First-principles data

| compound | case | functional | net spin magnetization integrated over the cell [μB] | maximum local spin moment [μB] |
|---|---|---|---|---|
| rutile tin dioxide | substitutional Na on the Sn site, 25% Na-doped | r²SCAN+D3(BJ) | 3 | 0.781 |